formula & space group & functional & result \\
\hline
CaAu3Ga4 & P4/mmm & r²SCAN & ⟨q$_{Bader}$⟩(Ca) 1.48 e; ⟨q$_{Bader}$⟩(Au) -1.16 e; ⟨q$_{Bader}$⟩(Ga) 0.50 e \\
monoclinic Ba$_{8}$GaSn$_{2}$ & C2/m, monoclinic & r²SCAN & elastic tensor component C$_{11}$ 27.7 GPa; elastic tensor component C$_{12}$ 11.9 GPa; elastic tensor component C$_{13}$ 9.0 GPa; elastic tensor component C$_{22}$ 34.1 GPa; elastic tensor component C$_{23}$ 11.3 GPa; elastic tensor component C$_{33}$ 23.8 GPa \\
cubic ZnMn$_{4}$S$_{8}$ & F-43m, cubic & r²SCAN & ⟨q$_{Bader}$⟩(Zn) 0.96 e; ⟨q$_{Bader}$⟩(Mn) 1.35 e; ⟨q$_{Bader}$⟩(S) -0.80 e \\
trigonal ordered Mg$_{0.5}$Zn$_{0.5}$Se & P3m1, trigonal & r2SCAN shifted to the HSE06 gap & ordinary refractive index at 589 nm 2.62; real part of the refractive index for E ∥ c at 589 nm 2.68 \\